First-principles data

r2SCAN+rVV10 with HSE06 band edges gives I4/mmm Hf3Te2(001) on F-43m CdTe(110) (remark: this method failed a lab check: a barrier's change between two metals on one substrate) an n-SBH of 0.05 eV and a p-SBH of 1.24 eV.

r2SCAN with HSE06 band edges gives Tl on Si(001) an n-SBH of 0.66 eV and a p-SBH of 0.46 eV.